Computed values

tetragonal Mn₂InGe (No. 123) was studied in PET-OMat-S (machine-learned potential), where its volume equals 15.2 Å^3/atom.